tetragonal Al2CS (I-42d) was studied in HSE06, where its energy of formation equals -0.68 eV per atom.